First-principles data

Compound & Space group & System & Functional & Remark & Result & experiment \\
\hline
Mn2PBr & R3m & at 1.5 gigapascals & rev-vdW-DF2 & - & unit-cell parameter a 3.439 angstrom; unit-cell edge length c 21.71 angstrom; ρ 4.947 g/cm³; mean nearest-neighbour distance 2.364 angstrom; minimum first-shell coordination distance d_min of P 2.193 angstrom; first-shell P bond distance (max.) 2.193 angstrom & - \\
ZrSnS3Se & P3m1 & at 3 gigapascals & PBE+D3(BJ) & - & atomic volume 21.3 Å³/atom & - \\
ordered PbHf0.5Ti0.5O3 & Pmm2 & - & DFT-PBEsol & doubtful & electron effective mass 1.01 mₑ & - \\
SnPt2Sb2Te6 & R3m & -3% biaxial strain in the (0001) plane & r²SCAN+rVV10 & - & calculated bandgap energy 0.00 eV & - \\
ordered Cd0.5Zn0.5F2 & Cmmm & at 3 gigapascals & DFT-PBEsol & - & calculated bandgap energy 2.88 eV & - \\
NbMoN2 & P-3m1 & -2% biaxial strain in the (0001) plane & AM05 & - & DOS within ~0.2 eV of E_F 0.372 states/eV per atom; avg. Fermi velocity v_F 6.364 10⁵ m/s; strain energy 18.93 meV per atom; average in-plane stress (tensile positive) -15.59 GPa & - \\
SnSb2S2Te2 & I-4m2 & - & DFT-PBEsol & - & DOS within ~0.2 eV of E_F 0.377 states/eV per atom & - \\
Pb3Si3N8 & P-6 & - & MACE-MPA-0 (machine-learned potential) & - & K_0 65 GPa & - \\
MgSnZn2O4 & P3m1 & - & DFT-PBE & - & formation energy -1.58 eV atom⁻¹ & - \\
MoReS4 & - & two-dimensional structure, -0.8% in-plane biaxial strain & DFT-PBEsol & - & work function Φ 4.38 eV & - \\
MoAl3 & P4/mmm & - & DFT-r2SCAN & - & calculated bandgap energy 0.00 eV & MoAl3 (phase not stated): band gap = 0 eV (metallic, no gap) \\
iron(III) vanadate & Cmmm & - & MACE-MPA-0 (machine-learned potential) & without LO-TO splitting & highest optical phonon frequency at Γ 683 cm⁻¹ & - \\